First-principles data

We ran r2SCAN shifted to the HSE06 gap on Ag$_{2}$ZrSe$_{2}$S (space group C2/m, no. 12) and found that its principal refractive index at 589 nm (axis close to the bc-plane normal) is 3.24, its real part of the refractive index for E ∥ b at 589 nm is 3.52 and its refractive index at 589 nm at 8° to the c axis is 3.72.
When InPuSnBr$_{6}$ (space group P$\bar{3}$1c, no. 163) is calculated with r2SCAN+rVV10 shifted to the HSE06 gap, the ordinary-ray index of refraction at a wavelength of 589 nm is 2.12 and the refractive index n in the crystallographic c direction at λ = 589 nm is 2.06.
When C$_{14}$H$_{16}$N$_{6}$O$_{4}$ (space group P2$_{1}$, no. 4) is calculated with r2SCAN+rVV10 shifted to the HSE06 gap, the refractive index at 589 nm for light polarized at 30° to a is 1.64, the real part of the refractive index for E ∥ b at 589 nm is 1.71 and the refractive index at 589 nm at 41° to the c axis is 1.83.
When SrCaGe (space group Pnma, no. 62) is calculated with r2SCAN shifted to the HSE06 gap, the refractive index along the a axis at 589 nm is 4.62, the real part of the refractive index for E ∥ b at 589 nm is 3.99 and the refractive index n in the crystallographic c direction at λ = 589 nm is 4.40.
When orthorhombic SrUO$_{4}$ is calculated with r2SCAN shifted to the HSE06 gap, the refractive index along the a axis at 589 nm is 2.08, the real part of the refractive index for E ∥ b at 589 nm is 2.04 and the refractive index n in the crystallographic c direction at λ = 589 nm is 2.05.
When C$_{3}$H$_{5}$NO$_{3}$ (space group P2$_{1}$/c, no. 14) is calculated with r2SCAN+rVV10 shifted to the HSE06 gap, the refractive index at 589 nm nearly normal to the ab plane is 1.52, the real part of the refractive index for E ∥ b at 589 nm is 1.65 and the refractive index at 589 nm for light polarized at 6° to a is 1.71.
We ran r2SCAN+rVV10 shifted to the HSE06 gap on KGdMgS3 (space group P21/m) and found that its refractive index at 589 nm at 34° to the c axis is 2.05, its refractive index at 589 nm for light polarized at 49° to a is 2.16 and its real part of the refractive index for E ∥ b at 589 nm is 2.18.
We ran r2SCAN+rVV10 shifted to the HSE06 gap on Cs2PtAs2S6 (space group P-3) and found that its ordinary-ray index of refraction at a wavelength of 589 nm is 3.09 and its refractive index n in the crystallographic c direction at λ = 589 nm is 2.55.